rev-vdW-DF2//r2SCAN+rVV10 predicts that the etch step (*CH2)(*O)2SiF + H2O(g) → (*O)2SiF(OH) + *CH3 (H2O breaking the Si-C back bond; CH2 in place of one of the site's O neighbours) on α-cristobalite SiO2(101) with a single-silanol density of 4.9 × 10^14 cm⁻² (1.63 nm² cell) (remark: r2SCAN+rVV10 missed its lab check on barriers) has an E_a from the adsorbed state of 2.45 eV, an E_TS relative to the separated reactants of 1.90 eV and a reverse activation energy of 1.78 eV.
ωB97M-V/SMD//B3LYP-D4 gives the aqueous cleavage of the Al-O bond of [Al(OH)3-OSi(OH)3]⁻ (a cluster model of a silicate of Al) by water (3 further explicit waters, in pure water, hydrolysis) (remark: this method missed its lab check; includes the metal's uptake of water; the metal may hold too few waters; forms with a further bridge, which can be much lower, were left out) an electronic energy of the pre-reaction complex with respect to the separated reactants of -63.7 kJ/mol, an electronic energy of the transition state relative to the separated reactants (Al-O breaks and 2 H transfers) of 24.4 kJ/mol and a ΔE_elec of the product complex vs. separated reactants of -43.6 kJ/mol.
RPBE//r2SCAN+rVV10 gives the removal of one surface atom as GaF3(g) on surface obtained from bare a-InGaZnO4 by exchanging 7.7 O per nm² for 2 F apiece (1.16 nm² cell) (remark: not checked against measurements; a rebuilt layer, which a real surface needn't reach; an upper bound; one patch of a glass that a learned potential made) a ΔE_removal at the most favorable site found, with any ligands drawn from the surface of 1.32 eV.
HISS predicts that a complex of a H interstitial defect and the O vacancy in wurtzite zinc oxide (space group P63mc, #186) (net spin 1 μB at charge +2 and 0 μB at charge +1, in a metastable form at charge +1) (remark: one charge is never the lowest (negative U); the pair isn't bound at some charges; such barriers missed their lab check, and real ones can be far lower) has a height of the crossing point above the initial-state minimum in the configuration coordinate diagram, electron capture at q = +2 of 0.18 eV, a Marcus barrier for electron capture in charge state +2 of 0.10 eV, a classical hole capture barrier at charge +1 from the configuration coordinate diagram of 0.01 eV and an activation barrier for capture of a hole at charge +1, Marcus model of 0.01 eV.
transition-state theory on r2SCAN+rVV10 predicts that tetrakis(dimethylamido)hafnium adsorbed on a full inhibitor layer of 3-hexyne (bound by hexyne → C6H9* + ½ H2; 3.3 per nm²), less one molecule per cell, on bare Mo(110) (1.54 nm² cell) (remark: not checked against measurements; with estimated vibrations) has an activation energy for molecular desorption from the Arrhenius equation at 250 °C of 0.77 eV, a log10 of the prefactor of molecular desorption in s⁻¹ at 250 °C of 19.1, a log10 of the molecular desorption rate constant in s⁻¹ at 150 °C of 9.9, a log10 of the molecular desorption rate constant in s⁻¹ at 250 °C of 11.7 and a log10 of the molecular desorption rate constant in s⁻¹ at 350 °C of 12.9.
r2SCAN+rVV10 predicts that fluorinated rutile SnO2(110), with 4.7 terminal F and 4.7 bridging F per nm², after replacing 2.3 O per nm² by 2 F each (1.29 nm² cell) (remark: a rebuilt layer, which a real surface needn't reach; from a provisional projection; sensitive to the slab's thickness) has a ⟨ICOHP⟩ of F–Sn bonds, added F bound to 1 Sn of -6.26 eV and a mean fluorine–tin bond order (ICOBI) for added fluorine bound to 1 Sn of 0.65.
r2SCAN-D4//PBE0-D3(BJ) predicts that the gas-phase reaction Zr(NHMe)(OMe)3 → ZrH(OMe)3 + HN=CH2 (remark: not checked against measurements) has an enthalpy of reaction at 298 K of 204.9 kJ/mol.
RPBE//rev-vdW-DF2 predicts that Ru(C2H5)Cp(CO)2 adsorbed on Ru(0001) precovered with 3.1 C2H5 per nm² (1.59 nm² cell) (remark: the same calculation in rev-vdW-DF2 missed its lab check on clean surfaces) has an energy of adsorption (negative = exothermic) of 0.19 eV and a coverage-induced change in adsorption energy from the clean surface (positive if weaker) of 0.53 eV.
PBE0-D3(BJ)//ωB97X-D3(BJ) predicts that the gas-phase dissociative ionization e⁻ + W(CO)2(NH3) → W(CO)(NH3) + CO⁺ + 2 e⁻ (remark: not checked against measurements) has a thermochemical threshold at 0 K of 16.57 eV.
r2SCAN+rVV10 gives the band of the antisymmetric deformation of CH3 bonded to Si (18 modes per cell) on CH3-terminated Si(111) (one CH3 per surface Si atom) (1.2 nm² cell) an intensity-weighted band centre (harmonic) of 1443 cm⁻¹ and a harmonic wavenumber with deuterium substituted for hydrogen of 1043 cm⁻¹.
B3LYP-D4/C-PCM gives the fourth transition state in the aqueous cleavage of the Si-N bond of Si(NH2)2-NH in the ring Si(NH2)2NH(SiH2NH) (a cluster model of silicon nitride) by water (helped by H3PO4) (3 further explicit waters, etchant at 1 mol/L, associative path; at this point: Si-O forms and H transfer) a distance between the central Si and the leaving N of 1.984 Å, an imag. freq. (abs. value) of 123 cm⁻¹, an interatomic distance r(Si-O) for the developing bond of 2.453 Å and an attack angle relative to the bond to the leaving group of 84 deg.
r2SCAN+rVV10 predicts that an anatase TiO2 supercell of 16 formula units with 1 Sc and 1 V substituting for Ti (lowest arrangement found, stress-free, space group P1) (remark: not checked against measurements) has a maximum oxygen offset with respect to its site in the ideal structure of 0.22 Å.
rev-vdW-DF2 predicts that the reaction AlH2(CH3)* → AlH2* + CH3* on Al/Ni-terminated NiAl(110) (remark: this method puts whole depositions too far uphill) has an energy change of the surface reaction, each species adsorbed on its own of 0.72 eV.
DFT-LDA gives Mo-doped polar orthorhombic (Pca2_1) ZrO2 with Mo on 12.5% of the cation sites and compensating vacancies on 6.25% of the cation sites (stress-free, one quasi-random Zr26Mo4O64 cell, lowest unconstrained path found for polarization reversal in 32 formula units) (remark: not checked against measurements) an energy barrier to polarisation reversal, ΔE_b of 23.6 meV per formula unit.
ωB97M-V//ωB97X-D3(BJ) predicts that dissociative electron attachment to gas-phase (LiCl)2 yielding LiCl⁻ and LiCl (remark: not checked against measurements) has a thermochemical threshold at 0 K of 1.70 eV.
HSE gives a Cu dopant on a Ti site in tetragonal STO (charge -1, spin 1, about C1 symmetry, nucleus: Cu with 6 O at 1.97 to 2.00 Å, part of the defect and with the most spin) (remark: some of the distortion may be the host's own) a Voronoi spin population of the atom of 1.099 electrons, a s-orbital spin population in the atom's PAW sphere of -0.007 electrons, a site-projected net spin of p character (PAW sphere) of -0.011 electrons and an atomic d spin population ρ_d (PAW sphere) of 1.123 electrons.
rev-vdW-DF2 gives CF3CCHC(CF2)O adsorbed on Al-terminated theta-CuAl2(001) a minimum adsorbate–surface O–Al distance of 2.06 Å, a minimum adsorbate–surface C–Al distance of 2.04 Å, a minimum adsorbate–surface F–Al distance of 2.14 Å, an O–C bond length in the adsorbate of 1.33 Å, a longest carbon-carbon bond length in the adsorbate of 1.53 Å and a length of the longest C-F bond within the adsorbed species of 1.49 Å.
transition-state theory on rev-vdW-DF2//r2SCAN+rVV10 gives the reaction [C4H10O3P]H* + Hf(OtBu)4 → [C4H10O3P]Hf(OtBu)3* + tBuOH (Hf(OtBu)4 = tetrakis(tert-butoxo)hafnium) at a full inhibitor layer of butylphosphonic acid (bound by BuPO3H2 → PC4H10O3* + ½ H2; 5.4 per nm²), less one molecule per cell, on clean W(110) (1.48 nm² cell, gas at 10 Pa) (remark: not checked against measurements; a product has no bond to the surface, and might desorb; the reference layer relaxed to a lower form; with estimated vibrations) an E_a,des of the gaseous product at 250 °C (Arrhenius) of 0.80 eV and a log10(k_des/s⁻¹) of the gaseous product at 250 °C of 8.7.
HSE predicts that an oxygen vacancy in a stack of (001)-oriented monoclinic HfO2 between two TiN(111) electrodes (2.1 Å from the electrode's outer plane at interface 1, at a site bonded to 2 Hf + 1 Ti, 6.3×10¹³ per cm²) (remark: one site in one model; far spins add noise; not checked against measurements) has a defect formation energy at the electrode Fermi level, referenced to O2 molecules of 5.67 eV, an energy change for transferring the O from this site into the electrode in place of an inner N, which shifts towards or into the interface (negative when favourable) of 5.86 eV, a scavenging energy for moving this site's O into an existing N vacancy in the electrode (negative = favourable) of 1.35 eV and an interface segregation energy of O from this site, nearer interface (negative if favourable) of 0.61 eV.
HSE06 on r2SCAN+rVV10 geometries gives zinc blende AlN with Zn on 12.5% of the cation sites and Ti on 12.5% of the cation sites (stress-free, one quasi-random Al36Zn6Ti6N48 cell) (remark: not checked against measurements) a ΔE_VBM with respect to the wurtzite phase (aligned at anion sites) of -0.27 eV and a CBM offset from the wurtzite phase with alignment at the anions of 0.17 eV.
r²SCAN predicts that an H atom (neighbours Ga at 1.59 Å (which has 3 O), In at 2.21 Å (5 O); nearest O at 2.54 and 2.57 Å) at interstitial H (charge -1; as H on metal; nearest metals Ga at 1.6 Å, In at 2.2 Å, Zn at 2.5 Å, In at 3.4 Å and Ga at 3.5 Å) in a-In–Ga–Zn–O with cation ratio In:Ga:Zn = 1:1:4 (remark: such values missed their lab check, which had only other elements; a learned potential made the glass; usually not the lowest form at this charge; includes a lasting rearrangement of the glass) has a C_Q(²H) of 0.078 MHz and a quadrupole asymmetry parameter η of 0.06.
HSE06 (relaxed in HSE06) predicts that interstitial Cl in amorphous In-Zn oxide (In:Zn = 2:1) (at a site where it rests at charge -1 as a chloride ion, with Cl bonded to Zn at 2.61 Å, In at 2.69 Å, In at 2.91 Å, Fermi level at the conduction band minimum, against ½Cl2) (remark: a learned potential made the glass; not checked against measurements; one site in one model) has a formation energy in charge state -1 of -0.60 eV.
optB88-vdW//rev-vdW-DF2 gives vanadium trialuminide(102) (space group I4/mmm, #139) (axes: 3.8 × 3.8 × 8.3 Å) (remark: not checked against measurements) an electron work function of 4.27 eV.
PBEsol ΔSCF on r2SCAN+rVV10 geometries predicts that an O atom (bonded to O and Al of the surface) of reacted atomic O (turned into HO2 (with OH from the slab, on Al)) on amorphous Al2O3 with 7.2 OH per nm² (coverage 0.90 per nm²) (remark: not checked against measurements; one small patch, and a learned potential made the glass; the surface is metastable, as it has a lower form; other products may be lower; less sure, as electrons probably drifted into a level that the hole pulls down) has an O 1s XPS peak shift in binding energy, referenced to O with 2 bonded H neighbours in H2O vapour of -2.50 eV.
ωB97M-V//ωB97X-D3(BJ) gives the gas-phase dissociative ionization e⁻ + TiMe2 → TiMe⁺ + CH3 + 2 e⁻ (remark: not checked against measurements) a thermochemical threshold at 0 K of 8.98 eV.
r2SCAN+rVV10 predicts that a free-standing (100) film of 6 cation layers cut from antipolar orthorhombic (Pbca) ZrO2 (indexed on a 10.1 × 5.3 × 5.1 Å cell, with 2 H2O taken up on each face per 27 Å² cell) (remark: not checked against measurements; sensitive to the arrangement of H; the k-mesh can miss a band edge) has a two-surface average ionization energy (IE) of 7.29 eV, an EA (average of both surfaces) of 2.85 eV and a theoretical energy band gap (counting any surface states) of 4.43 eV.
r²SCAN gives an Al dopant on an In site in bixbyite indium(III) oxide (charge 0, on the In site with 6 O at 2.18 Å) (remark: such values missed their lab check, which had only other elements) an initial-state In 3d core-level binding-energy shift relative to the perfect crystal, averaged over 6 atoms 3.3 Å from the defect center of 0.03 eV, an initial-state In 3d core-level binding-energy shift relative to the perfect crystal, averaged over 3 atoms 3.8 Å from the defect center of 0.02 eV and an initial-state In 3d core-level shift ΔE_B with respect to the perfect crystal for the atom at 5.1 Å from the defect centre of 0.04 eV.
LAK on r2SCAN geometries predicts that an In atom (bonded to 5 O; to 6 O without the defect; 2.38 Å from the defect) at an O vacancy (charge +2; the missing O was bonded to 2 In and 1 Zn; nearest metals Zn at 2.1 Å, In at 2.4 Å, In at 2.4 Å, Zn at 3.0 Å and In at 3.3 Å) in amorphous In-Ga-Zn oxide (In:Ga:Zn = 5:1:6) (remark: such values missed their lab check, which had only other elements; a learned potential made the glass; includes a lasting rearrangement of the glass) has a ¹¹⁵In nuclear quadrupole coupling constant (C_Q) of -283 MHz.
rev-vdW-DF2 predicts that *CH3NH2 → *CH2NH2 + *H on the Co/Si-terminated CoSi(100) facet (remark: not checked against measurements) has an energy change of the surface reaction, each species adsorbed on its own of 0.40 eV.
HISS + transition-state theory with a kT/h prefactor gives an O vacancy near the HfO2/SiO2/Si0.5Ge0.5(001) interface (Si0.5Ge0.5 strained to Si) (0.3 Å into the Si0.5Ge0.5 from interface 1, the upper (001) face of Si0.5Ge0.5 against SiO2, total charge 0, reaction: Si-Si + H2 → Si-H + H-Si) (remark: one path at one site in one model; not checked against measurements) a log₁₀ of the forward reaction rate (s⁻¹) including zero-point energy at 125 °C of -19.0, a log₁₀ of the forward reaction rate (s⁻¹) including zero-point energy at 400 °C of -5.7, a log10 of the backward rate constant in s⁻¹, including ZPE correction, at 125 °C of -8.5 and a log10 of the backward rate constant in s⁻¹, including ZPE correction, at 400 °C of 0.5.
r2SCAN+rVV10 gives 6-atom Ti cluster on a free-standing MoS2 monolayer with 1/16 of the top-layer S atoms removed (remark: this method missed its lab check; reactions weren't searched for, so a lower one may exist) an energy of the surface-bond-breaking configuration relative to the lowest-energy intact configuration of -4.63 eV.
rev-vdW-DF2 predicts that a freestanding InSe monolayer with one Se atom replaced by CH (remark: not checked against measurements) has a formation energy when neutral (from graphite, H2 gas and solid Se) of 3.43 eV.